Simulation summary

According to r2SCAN+U, PbNi37O38 (R-3) has a highest magnetic moment on any atom of 1.66 μB, a magnetisation μ_0M of 0.03 T and an energy gain of the FM state over the most stable alternative spin configuration of -100 meV per magnetic atom.
At the DFT-r2SCAN level, ZnAlVO₅ (Pnnm) shows a magnetic moment per atom of 0.00 μ_B/atom.
According to DFT-r2SCAN, SrMnO₄ (P2₁/c) has a calculated band-gap energy of 0.00 eV.
According to r2SCAN+D4, GaTe (Cmc2₁) has a ΔH_f of -0.42 eV per atom. In the lab, GaTe (C2/m) shows a formation enthalpy of -78 kJ/mol (298 K, calorimetry).
According to DFT-r2SCAN, KMoO3 (Cmmm) has a crystal density of 4.62 g/cm³, a signed distance to the hull of all other phases (positive above) of 138 meV atom⁻¹, an E_coh per atom of 5.09 eV per atom and a total DOS at the Fermi energy of 0.14 per eV per atom.
According to r2SCAN+rVV10, Ca₃SnTe₄ (I4/mmm) has a shear modulus μ of 26 GPa and a Young's modulus of 65 GPa.
At the DFT-r2SCAN level, the (0001) face of Ca₄Bi₉CdSbO₃₀ (P3) shows an ionization potential (semilocal DFT) of 8.01 eV and an EA (semi-local DFT) of 6.29 eV.
At the DFT-r2SCAN level, NiB₃₂As₃₂ (P4̄3m) shows a ΔH_f of -0.06 eV per atom.